Calculated properties

formula & space group & case & method & theoretical band gap [eV] \\
\hline
Cd3ZnMg2Se4Te2 & Cm & - & LDA & 0.92 \\
AgMg2Sr & Cmcm & - & HSE06 & 0.00 \\
Au3Sb2 & Pbam & (010) face, film 12.6 angstroms in thickness & HISS+SOC & 0.00 \\
InPd2BaGe & P4/nmm & - & HSE06 & 0.00 \\
MgPdO3 & R-3 & - & HSE06 & 3.39 \\
Al4OsNiB4 & P4/m & - & HSE06 & 0.00 \\
Sr2CeO4 & Pbam & - & HSE06 & 4.33 \\
In2Co & Fddd & (100) face, film 3.9 angstroms in thickness & PBEsol+DMFT & 0.00 \\
Hf2N & P-3m1 & (10-10) face, film 8.3 angstroms in thickness & r²SCAN & 0.00 \\
Au2Sr2PAs & P-6m2 & (11-20) face, film 4.4 angstroms in thickness & r2SCAN+SOC & 0.88 \\
Pt2TeSCl4 & P1 & - & SCAN+rVV10 & 1.59 \\
CuScSSe & C2/m & (110) face, film 10.7 angstroms in thickness & TASK & 1.73 \\